DFT results

compound  system  method  remark  quadrupole coupling C_Q of ¹⁷O [MHz]
amorphous phase of InGaZnO$_{4}$ (270 K/ps quench)  O atom (bonded to 1 In, 2 Ga and 1 Zn; 3.92 Å from the defect) at interstitial H (charge -1; as a hydroxyl; nearest metals Ga at 2.4 Å, In at 2.6 Å, In at 2.6 Å, Zn at 3.0 Å and Ga at 3.2 Å)  HSE06 on r2SCAN geometries  such values missed their lab check; a learned potential made the glass; it may ionize in a larger cell; metals trap two of the electrons, and in HSE06 such forms are almost never as stable as charge +1; includes a lasting rearrangement of the glass  -2.68